First-principles data

(100)-oriented Si slab with a 2×1 reconstruction and every dimer atom singly terminated by F, one impact of a neutral 25 eV Kr atom, normal incidence aimed 1.31 Å from one Si and 0.63 Å from another, these lying 2.5 Å and 3.9 Å below the top respectively, slab at 0 K, host's highest atom as depth zero with negative values above it by r²SCAN molecular dynamics (remark: one trajectory, not a mean) => kinetic energy of the slab (at 54.2 fs) 1.30 eV, kinetic energy of the slab (at 63.8 fs) 1.37 eV, kinetic energy of the slab (at 76.8 fs) 2.54 eV, kinetic energy of the slab (at 105.2 fs) 6.16 eV, kinetic energy of the slab (at 258.2 fs) 5.58 eV, kinetic energy of the slab (at 468.2 fs) 5.27 eV